At the MACE-MPA-0 (machine-learned potential) level, CoNi4 (I4/m) shows a shear modulus (Hill average) of 106.0 GPa, a Young's modulus (Hill average) of 273.8 GPa, an elastic constant C11 of 337.6 GPa, an elastic constant C12 of 148.1 GPa, an elastic constant C13 of 174.0 GPa and an elastic constant C33 of 305.8 GPa.
According to MS-B86bl, the (001) surface of FePt2 (I4/mmm) (22.6 Å film) (remark: doubtful: it includes the strain energy of another functional's geometry) has a surface energy of 1.7 J/m2.
At the N12-SX level, the NaIBr3 (100) surface (P-1, No. 2) (t_film = 11.1 Å) shows an ionization potential of 6.9 eV.
At the DFT-r2SCAN level, a neutral Mo vacancy in V2MoFe (P4/mmm) (32-atom cell) (remark: doubtful: the average over energy may be far from the value at the Fermi level itself, and can even change the other way) shows a density of states within about 0.4 eV of the Fermi level of 0.734 states/eV per atom.